Simulation summary

Formula; Symmetry; Case; Functional; Remark; Result
CsRbSe6; P1; -; PET-OMat-S (machine-learned potential); -; bulk modulus 8 GPa
rhombohedral Cr3Nb2Si; R-3m; Cr_Nb^0, 24-atom supercell, referenced to the pure elements; PBEsol; -; formation energy 1.36 eV
Ca2PtAl3; P63/mmc; neutral Ca vacancy, 36-atom cell; PBEsol; -; density of states within about 0.4 eV of the Fermi level 0.403 states/eV per atom
trigonal Pd6La2B; P-3m1; (0001) facet, 15.9 Å thick film; HSE12s; -; density of states within about 0.2 eV of the Fermi level 0.273 states/eV per atom
rhombohedral Sn2Co2CuAg3; R-3m; Pt_Cu, site fraction 1/4; r2SCAN; -; "density of states within about 0.4 eV of the Fermi level 0.445 states/eV per atom; spin polarisation near the Fermi level -32.37 %; largest spin moment on one atom 1.472 μB"
tetragonal Au2BaSi; I41/amd; (110) facet, 5.6 Å thick film; WC; doubtful: it includes the strain energy of another functional's geometry; surface energy 0.71 J/m2
tetragonal HgCdS2; I-42d; -; Stillinger-Weber (force field); -; volume 25.0 Å³/atom
orthorhombic CuBSe2; Pna21; (010) facet, 7.3 Å thick film; r2SCAN; -; ionization energy 5.16 eV
Au5Sn; R32; Na substituting for Au (next to 10 Au and 2 Sn), 1 in 20; HSE06; -; density of states within about 0.4 eV of the Fermi level 0.226 states/eV per atom
monoclinic VGaMgS3Se; Cm; -; MACE-MPA-0 (machine-learned potential); -; formation energy -0.79 eV/atom
TaTi3Rh4Cu16; P-43m; -; r2SCAN; -; formation energy -0.18 eV/atom
tetragonal SnIn8; I4/mmm; (110) facet, 20.4 Å thick film; r2SCAN; doubtful; density of states within about 0.2 eV of the Fermi level 0.418 states/eV per atom